{"compound": "baddeleyite-type hafnia", "system": "chromium-on-hafnium substitution, charge -1, spin 3/2, about C1 symmetry, nucleus: Hf with 7 O at 2.04 to 2.27 Å, 3.29 Å from the atom with the most spin", "method": "r2SCAN on HSE06 geometries", "remark": "hardly checked against measurements for such a metal; the isotropic part lacks core polarization", "¹⁷⁷Hf isotropic hyperfine parameter a_iso [MHz]": 4.03, "axial hyperfine constant b of hafnium-177 with A∥ = a + 2b [MHz]": 0.20}